DFT results

Compound	Space group	System	Theory	Remark	Result
FeYF6 (100) surface	C2/m	13.1 Å slab	HSE06	-	calculated band-gap energy 3.3 eV
La2SeF2Cl2	R-3m	sheet, 1 layer	MS-PBEl	-	directional harmonic mean hole mass ⟨1/mh*⟩⁻¹ 0.649 m_0
NiK2O2	-	(110) thin film, approx. thickness 11 Å, Mn instead of the outermost Ni	PBEsol	-	net magnetization 0.7 μB per atom
rubidium calcium chloride (RbCaCl3)	R3c	(11-20) slab, 7.5 Å slab	PBEsol+D3	-	VBM depth below vacuum 6.6 eV
Pt2Sc3 (10-10) surface	P-3m1	11.8 Å slab	SevenNet-l3i5 (machine-learned potential)	-	E_surf 1.2 J/m^2
ZrCo2Si2	I4/mmm	Co-site In (InCo), 1 out of 10	PET-OMat-S (machine-learned potential)	-	ΔE_sub 3.3 eV
Cu2Pd3AgTa2	I4/mmm	-	EAM (force field)	doubtful: it relaxed to a cell whose proportions differ from the given one's by over 8%	Hill shear modulus 24.21 GPa; aggregate Young's modulus Y (VRH) 68.55 GPa; largest normal-mode wavenumber at the simulation cell's Brillouin-zone center 215.3 cm⁻¹; E_mix (ref. TaAg2Cu and TaPd2Cu, both P4/mmm) 10.59 meV per atom; ν (Hill average) 0.415; longitudinal wave velocity of the polycrystalline aggregate 3.711 km s⁻¹
Zn2Au3Ti	P4/mmm	Zn-site Mg (MgZn), 1 out of 8	LDA	doubtful	net spin magnetisation per cell 2.553 μB
GaSH	P1	Cd substituting for Ga (site 2 of 2), 1 in 8	LMBJ	-	calculated maximum gap around the Fermi energy 1.589 eV; calculated gap between the highest occupied and lowest unoccupied levels 0.801 eV
CaMnRuGe2	I-4m2	-	HSE06	-	density of electronic states g(E) within roughly 0.2 eV on either side of the Fermi level 0.269 states/eV per atom; spin polarization near the Fermi level -10.60 %; maximum local spin moment 3.798 μB
Ti3Sn12S15P2Se13	Cm	close pair	rVV10	-	defect pairing energy (negative when pairing is favourable) -0.165 eV
K3Cl2I	P-3m1	-	N12-SX	-	calculated band-gap energy 4.6 eV
Mo5B2P	I4/mcm	-	r²SCAN	-	density of electronic states g(E) within roughly 0.4 eV on either side of the Fermi level 0.621 states/eV per atom
AlWNbTi	F-43m	-	vdW-DF3-opt2	doubtful: it includes the strain energy of another functional's geometry	ΔEf -0.2 eV per atom
AlPd	P213	-	r²SCAN	-	density of electronic states g(E) within roughly 0.4 eV on either side of the Fermi level 0.256 states/eV per atom
AlOsMoLi	F-43m	-	MACE-MPA-0 (machine-learned potential)	-	longitudinal wave velocity of the polycrystalline aggregate 6.006 km s⁻¹; polycrystalline transverse sound velocity 3.164 km s⁻¹; ΘD (elastic) 438.8 K
Bi4InBa	F-43m	Bi-site Sb (SbBi), 25% Sb doping	WC	doubtful: the cells may differ in a second way, such as a distortion that only some of them made, so their differences needn't come from the stated change	density of electronic states g(E) within roughly 0.4 eV on either side of the Fermi level 0.493 states/eV per atom
Ca4RhAu3	R-3m	neutral Au vacancy (8-fold site), 32-atom cell	WC	-	density of electronic states g(E) within roughly 0.4 eV on either side of the Fermi level 0.476 states/eV per atom
Sn2IrRhBa	P4/nmm	-	OFR2	doubtful: it includes the strain energy of another functional's geometry	ΔEf -0.6 eV per atom
Al3N2As	P3m1	neutral interstitial Li atom (Li_i), calculated in a cell of 36 atoms	r²SCAN	-	density of electronic states g(E) within roughly 0.4 eV on either side of the Fermi level 0.096 states/eV per atom
monoclinic InVO4	C2/m	Ta substituting for V (site 1 of 2), 1 in 4	PBEsol	-	ΔE_sub -1.2 eV
CoCrO4	C2/c	V substituting for Cr, 1 in 6	PBEsol	doubtful: the cell isn't fully relaxed	ΔE_sub -1.7 eV
NbS2	R3m	sheet, 1 layer	HSE06+D3(BJ)	-	density of electronic states g(E) within roughly 0.2 eV on either side of the Fermi level 0.520 states/eV per atom
GaSrBa2 (110) surface	P4/mmm	14.5 Å slab	r2SCAN+SOC	-	density of electronic states g(E) within roughly 0.2 eV on either side of the Fermi level 0.859 states/eV per atom
Cu3AgPb2Te6	P1	-	r²SCAN	-	ΔEf -0.1 eV per atom
cubic calcium metasilicate perovskite	Pm-3m	Si-site Ir (IrSi), 1 out of 7	TM	doubtful: it includes the strain energy of another functional's geometry	ΔE_sub 8.3 eV
Ti4VN4	I4/m	(001) surface, 4.2 Å film	TM	-	E_vac − EF 3.0 eV
Al3NiRh2TiHf2	Amm2	neutral vacant Rh site (VRh), calculated in a cell of 27 atoms	r2SCAN+SOC	-	density of electronic states g(E) within roughly 0.4 eV on either side of the Fermi level 0.533 states/eV per atom
MnTaTi2	P4/mmm	Ti-site Mo (MoTi), 1 out of 16	PBEsol	-	density of electronic states g(E) within roughly 0.4 eV on either side of the Fermi level 1.041 states/eV per atom
Pd2Au8Ag	C2/m	(001) surface, 12.3 Å film	HISS	-	E_vac − EF 4.9 eV
ordered OsSi0.25Ge0.75	R3	-	PBEsol	-	electron band mass 1.88 m_0
Al2Ni2Co	-	(10-11) thin film, ~9 Å thick, indexed on the ordered crystal's axes	PBEsol	-	a 2.634 Å; b-axis lattice constant 19.41 Å; nearest-neighbor distance averaged over all atoms 2.328 Å; height difference Δz between the highest and lowest atoms 7.485 Å